Calculated properties

Q: What does HSE06 ΔSCF on r2SCAN+rVV10 geometries give for a surface Al atom (bonded to 5 O; 1.5 Å below the adsorbate-free surface's top heavy atom) beside reacted SiMe3F (split into C2H6FSi (on Al and O) and CH3 (on Al)) on bare α-Al2O3(0001) (coverage 0.73 per nm²) (remark: its lab check passed, but had no case like this; other products may be lower)?
A: The core-level Al 2p3/2 binding-energy shift (relative to the substrate's own line) is 0.28 eV.